DFT results

AlSbO4 (I41md), (310) surface | r2SCAN (remark: may be polar) | surface formation energy 1.68 J/m2